Computed values

| compound | space group | case | theory | remark | isotropic ²⁹Si hyperfine coupling a [MHz] | axial ²⁹Si hyperfine coupling b (A∥ = a + 2b) [MHz] |
|---|---|---|---|---|---|---|
| 4H-silicon carbide | P63mc, hexagonal | complex of chlorine on the carbon site and vanadium on the silicon site, 4H polytype, charge +2, spin 1, on the quasi-cubic site of C and the quasi-cubic site of Si, about C3v symmetry, nucleus: Si with 4 C at 1.84 to 1.91 Å, 3.17 Å from the atom with the most spin, mean of 6 alike | r2SCAN on HSE06 geometries | the isotropic part lacks core polarization | -6.37 | -0.50 |